DFT results

With optB88-vdW//r²SCAN+rVV10, we obtain for the reaction CoCp(CO)2 → Co(C5H5)(CO)* + CO (CoCp(CO)2 = dicarbonyl(cyclopentadienyl)cobalt) at a full inhibitor layer of bis(dimethylamino)dimethylsilane (bound by SiMe2(NMe2)2 + H* → SiC4H12N* + C2H7N; 2.1 per nm²) on a-SiO2 with an OH site density of 4.1 sites/nm² (1.45 nm² cell) (remark: not checked against measurements; its electronic state is in doubt; one patch of a glass that a learned potential made; the slab has a lower form) a transition-state energy referenced to the reactants at infinite separation of 1.39 eV, an energy barrier with respect to the adsorbed state of 2.24 eV and a transition-state energy difference between the inhibited and uninhibited surfaces (inhibited − uninhibited, each at its best site) of 0.22 eV.
Calculations on the reaction C2H5S* → C2H5* + S* at a full inhibitor layer of diethyl disulfide (bound by Et2S2 → 2 C2H5S*; 2.8 per nm²) on clean TiN(100) (1.78 nm² cell) with optB88-vdW//r²SCAN+rVV10 (remark: r2SCAN+rVV10 missed its lab check on layers' densities and losses; the products may lie far above their lowest places) yield an energy of reaction to the adsorbed products of 1.41 eV.
With transition-state theory on rev-vdW-DF2//r²SCAN+rVV10, we obtain for tetrakis(dimethylamido)hafnium adsorbed on a full inhibitor layer of (dimethylamino)dimethyl(3,3,3-trifluoropropyl)silane (bound by SiMe2(C2H4CF3)(NMe2) → SiC6H13NF3* + CH3*; 1.3 per nm²) on bare W(110) (1.48 nm² cell, gas at 10 Pa) (remark: not checked against measurements; the inhibitors move aside, over an unknown barrier; with estimated vibrations) a log10(θ) at adsorption-desorption equilibrium for the intact molecule, 250 °C, reactions ignored of -6.9.
Calculations on the reaction CCTBA → Co2(CO)5(C6H10)* + CO* (CCTBA = dicobalt hexacarbonyl tert-butylacetylene) at a full inhibitor layer of aniline (bound by aniline → C6H6N* + ½ H2; 1.9 per nm²) on bare ruthenium(0001) (1.57 nm² cell) with optB88-vdW//r²SCAN+rVV10 (remark: not checked against measurements; other bonds change too) yield an E(adsorbed products) − E(separated reactants) of -3.59 eV.
With rev-vdW-DF2//r²SCAN+rVV10, we obtain for the reaction [C6H5O]* + HfCl4 → Cl* + [C6H5O]HfCl3 at a full inhibitor layer of phenol (bound by phenol → C6H5O* + H*; 1.7 per nm²), less one molecule per cell, on amorphous Si3N4 with surface densities of 4.3 NH2 and 4.3 NH per nm² (1.16 nm² cell) (remark: not checked against measurements; an unconfirmed saddle; its edge-sharing tetrahedra may be unusually reactive; one patch of a glass that a learned potential made; the slab has a lower form) a transition-state energy referenced to the reactants at infinite separation of 0.40 eV and an energy barrier with respect to the adsorbed state of 2.17 eV.
With r²SCAN+rVV10, we obtain for the reaction Si(OH)(OtBu)3 → C12H27O4Si* + H* (by C-H scission; Si(OH)(OtBu)3 = tris(tert-butoxy)(hydroxy)silane) on bare Cu(111) (1.48 nm² cell) (remark: this method missed its lab check on barriers) an energy barrier with respect to the adsorbed state of 1.44 eV and a transition-state energy referenced to the reactants at infinite separation of 0.14 eV.
Calculations on the reaction O-[C3H9Si]* + Hf(OiPr)4 → O-Hf(OiPr)3* + [C3H9Si]OiPr (Hf(OiPr)4 = tetraisopropoxohafnium) at a full inhibitor layer of (dimethylamino)trimethylsilane (bound by SiMe3(NMe2) + H* → SiC3H9* + C2H7N; 2.5 per nm²) on a-HfO2 with an OH site density of 6.7 sites/nm² (1.19 nm² cell) with HSE06-D3(BJ)//r²SCAN+rVV10 (remark: not checked against measurements; crowded by its periodic images; one patch of a glass that a learned potential made) yield an energy barrier with respect to the adsorbed state of 1.37 eV.
With optB88-vdW//r²SCAN+rVV10, we obtain for the reaction [C4H10O3P]* + Ru(tmm)(CO)3 → [C4H10O3P]Ru(tmm)(CO)2* + CO (Ru(tmm)(CO)3 = tricarbonyl(trimethylenemethane)ruthenium) at a full inhibitor layer of butylphosphonic acid (bound by BuPO3H2 + OH* → PC4H10O3* + H2O; 3.4 per nm²), less one molecule per cell, on amorphous MoO3 with 4.1 OH per nm² (a model of molybdenum's native oxide) (1.46 nm² cell) (remark: not checked against measurements; its electronic state is in doubt; may be too low, as electrons probably enter the slab's coarsely sampled conduction band; one patch of a glass that a learned potential made; the reference layer relaxed to a lower form) an E(adsorbed products) − E(separated reactants) of 0.49 eV and an overall reaction energy, separated reactants to separated products of 0.79 eV.
With r²SCAN+rVV10, we obtain for the reaction O-H* + Ru(EtCp)2 → O-Ru(EtCp)* + EtCpH (Ru(EtCp)2 = bis(ethylcyclopentadienyl)ruthenium) at a full inhibitor layer of aniline (bound by aniline + OH* → C6H6N* + H2O; 3.8 per nm²), less one molecule per cell, on amorphous RuO2 film on Ru(0001) bearing 3.8 OH/nm² (model of the native oxide on Ru) (1.57 nm² cell) (remark: not checked against measurements; its electronic state is in doubt; one patch of a glass that a learned potential made) a transition-state energy referenced to the reactants at infinite separation of 1.13 eV, an energy barrier with respect to the adsorbed state of 2.41 eV, a transition-state energy difference between the inhibited and uninhibited surfaces (inhibited − uninhibited, each at its best site) of 0.85 eV and an E(adsorbed products) − E(separated reactants) of 0.71 eV.
Calculations on the reaction HfCl4 → HfCl3* + Cl* at a full inhibitor layer of butanethiol (bound by BuSH + OH* → C4H9S* + H2O; 5.2 per nm²) on a-InGaZnO4 with an OH site density of 6.9 sites/nm² (1.16 nm² cell, gas at 10 Pa) with transition-state theory on rev-vdW-DF2//r²SCAN+rVV10 (remark: not checked against measurements; a surface atom is drawn up, over an unknown barrier; from a constrained structure, not a true saddle; one patch of a glass that a learned potential made; the slab has a lower form; the top may be a constrained point on the way into the layer; with estimated vibrations) yield a log10 of the surface reaction rate constant relative to the adsorbed state, k in s⁻¹, T = 250 °C of 3.7.
Calculations on the reaction [C2H3O2]* + CoCp2 → C5H5* + [C2H3O2]Co(C5H5)* (CoCp2 = bis(cyclopentadienyl)cobalt) at a full inhibitor layer of acetic acid (bound by AcOH → C2H3O2* + ½ H2; 6.8 per nm²), less one molecule per cell, on bare Co(0001) (1.47 nm² cell) with optB88-vdW//r²SCAN+rVV10 (remark: not checked against measurements; an unconfirmed saddle; its electronic state is in doubt) yield an energy barrier with respect to the adsorbed state of 1.81 eV.
With transition-state theory on optB88-vdW//r²SCAN+rVV10, we obtain for MoCl5 adsorbed on a full inhibitor layer of trimethoxy(propyl)silane (bound by Si(nPr)(OMe)3 + H* → SiC5H13O2* + CH4O; 2.0 per nm²) on a-WO3 surface (4.1 OH nm⁻²) representing the native oxide of tungsten (1.46 nm² cell, gas at 10 Pa) (remark: not checked against measurements; one patch of a glass that a learned potential made; with estimated vibrations) a log10(θ) at adsorption-desorption equilibrium for the intact molecule, 400 °C, reactions ignored of -8.1.